Calculated properties

PBEsol+SOC run on tetragonal Co8Li3ZnGe4 (space group I4/mmm) finished: density of states within about 0.4 eV of the Fermi level = 0.672 states/eV per atom
PBEsol run on Sc3Ti5C8 (space group R-3m) finished: volume = 10.7 Å³/atom
rev-vdW-DF2 run on monoclinic TiPtO4 (space group P2/m) finished: shortest distance from Pt to another atom = 2.003 Å
r2SCAN run on trigonal Au2In2Bi (space group P3m1) finished: volume = 25.4 Å³/atom
HSEsol run on monoclinic TiNiAl6 (space group C2), -2.4% strain along [100], no Poisson relaxation finished: density of states within about 0.4 eV of the Fermi level = 0.279 states/eV per atom, energy relative to the unstrained cell = 5.547 meV/atom, uniaxial stress, positive in tension = -5.311 GPa
PBEsol run on monoclinic Ca2LaAgS4 (space group P2/m) finished: volume = 22.6 Å³/atom
PBEsol+DMFT run on rhombohedral Fe4CoAl2 (space group R-3m), pressure: 4 GPa finished: largest lasting moment of a d shell in the paramagnet = 1.793 μB, largest instantaneous moment of a d shell = 2.315 μB
HSE06 run on monoclinic CsCuAs (space group C2/m) finished: volume = 32.1 Å³/atom
MVS run on trigonal Y3P2Bi (space group P-3m1) finished: density of states within about 0.4 eV of the Fermi level = 0.191 states/eV per atom
PBEsol run on monoclinic Ca2Pt2GaSn3 (space group Cm), pressure: 1 GPa finished: volume = 21.1 Å³/atom
rVV10 run on monoclinic C8H20AuF6N4P (space group C2/m), pressure: 3 GPa finished: calculated smallest direct gap = 3.417 eV
PBEsol run on Ba3SrPb2O8 (space group Amm2) (remark: doubtful) finished: hole mass (harmonic mean over directions) = 1.822 m_e